Computed values

orthorhombic GeSiO₄ in C222₁ was studied in LDA, where its ΔH_f equals -2.38 eV/atom.